DFT results

compound; case; theory; remark; result
NH2/NH-terminated amorphous Si3N4 (4.3 NH2/nm², 4.3 NH/nm²); "reaction Mo(CO)6 → MoC6O6(NH2)* (in which the surface's Si-N bond parts, with what it took from the surface in brackets) at a full inhibitor layer of hexafluoroacetylacetone (enol) (bound by Hhfac + NH2* → C5HO2F6* + NH3; 1.7 per nm²), less one molecule per cell,, 1.16 nm² periodic slab model"; rev-vdW-DF2//r2SCAN+rVV10; "not checked against measurements; its edge-sharing tetrahedra may be unusually reactive; one patch of a glass that a learned potential made; the slab has a lower form"; "transition-state energy referenced to the reactants at infinite separation 0.78 eV; surface reaction barrier starting from the adsorbed state 1.34 eV; ΔE‡ shift of the TS level by the inhibitor (inhibited − uninhibited, best site on each) -0.26 eV; E(adsorbed products) − E(separated reactants) -0.40 eV"
amorphous HfO2 with 6.7 OH per nm²; "reaction O-[C4H12NSi]* + HfCp(NMe2)3 → O-Hf(C5H5)(NMe2)2* + [C4H12NSi]NMe2 (HfCp(NMe2)3 = (cyclopentadienyl)tris(dimethylamido)hafnium) at a full inhibitor layer of bis(dimethylamino)dimethylsilane (bound by SiMe2(NMe2)2 + H* → SiC4H12N* + C2H7N; 1.7 per nm²), 1.19 nm² cell"; r2SCAN+rVV10; "not checked against measurements; a higher saddle may lie on the way; an unconfirmed saddle; one patch of a glass that a learned potential made; other bonds change too"; "transition-state energy referenced to the reactants at infinite separation 1.24 eV; surface reaction barrier starting from the adsorbed state 2.03 eV"
a-Al2O3 with a surface OH coverage of 7.2 per nm²; "reaction O-[C3H9Si]* + Ru(EtCp)2 → O-Ru(EtCp)* + [C3H9Si]EtCp (Ru(EtCp)2 = bis(ethylcyclopentadienyl)ruthenium) at a full inhibitor layer of (dimethylamino)trimethylsilane (bound by SiMe3(NMe2) + H* → SiC3H9* + C2H7N; 2.7 per nm²), 1.11 nm² periodic slab model"; rev-vdW-DF2//r2SCAN+rVV10; "not checked against measurements; a higher saddle may lie on the way; from a constrained structure, not a true saddle; one patch of a glass that a learned potential made; the slab has a lower form"; "transition-state energy referenced to the reactants at infinite separation 3.58 eV; surface reaction barrier starting from the adsorbed state 4.28 eV"
a-SiO2 with a surface OH coverage of 4.1 per nm²; "reaction [C6H4N3]* + Ru(tmm)(CO)3 → [C6H4N3]Ru(tmm)(CO)2* + CO (Ru(tmm)(CO)3 = tricarbonyl(trimethylenemethane)ruthenium) at a full inhibitor layer of benzotriazole (bound by benzotriazole + OH* → C6H4N3* + H2O; 2.1 per nm²), 1.45 nm² periodic slab model"; r2SCAN+rVV10; "not checked against measurements; from a constrained structure, not a true saddle; one patch of a glass that a learned potential made; the slab has a lower form; the true top may be higher"; "transition-state energy referenced to the reactants at infinite separation 0.33 eV; surface reaction barrier starting from the adsorbed state 1.12 eV"
Ru (0001), bare; "reaction HfCl4 → HfCl3* + Cl* at a full inhibitor layer of trichloro(propyl)silane (bound by Si(nPr)Cl3 → SiC3H7Cl* + 2 Cl*; 1.3 per nm²), less one molecule per cell,, 1.57 nm² periodic slab model"; rev-vdW-DF2//r2SCAN+rVV10; "not checked against measurements; an unconfirmed saddle; the inhibitors move aside, over an unknown barrier"; "transition-state energy referenced to the reactants at infinite separation -2.36 eV; surface reaction barrier starting from the adsorbed state 0.15 eV; ΔE‡ shift of the TS level by the inhibitor (inhibited − uninhibited, best site on each) -0.03 eV"
bare W(110); "reaction [S]* + SiH2I2 → I* + [S]SiH2I* at a full inhibitor layer of butanethiol (bound by BuSH → C4H9* + S* + ½ H2; 2.7 per nm²), 1.48 nm² cell"; r2SCAN+rVV10; not checked against measurements; "transition-state energy referenced to the reactants at infinite separation 0.07 eV; surface reaction barrier starting from the adsorbed state 0.66 eV; E(adsorbed products) − E(separated reactants) -0.37 eV; reaction energy between isolated reactants and isolated products 3.40 eV"
bare TiN(100) slab; "reaction MoO2Cl2 → MoO2Cl* + Cl* at a full inhibitor layer of butyltrihydroxysilane (bound by Si(nBu)(OH)3 → SiC4H11O3* + ½ H2; 5.6 per nm²), less one molecule per cell,, 1.78 nm² periodic slab model"; rev-vdW-DF2//r2SCAN+rVV10; "not checked against measurements; from a constrained structure, not a true saddle"; "transition-state energy referenced to the reactants at infinite separation 0.21 eV; surface reaction barrier starting from the adsorbed state 0.98 eV; ΔE‡ shift of the TS level by the inhibitor (inhibited − uninhibited, best site on each) 3.46 eV"